Crystal & Space group & System & Method & Remark & Formation energy [eV] \\
\hline
ordered In$_{0.875}$Al$_{0.125}$P$_{0.875}$As$_{0.125}$ & Pm, monoclinic & neutral vacant P site (site 3 of 7), vs. pure elements, 32 atoms/cell & DFT-LDA & doubtful: it includes the strain energy of another functional's geometry & 2.69 \\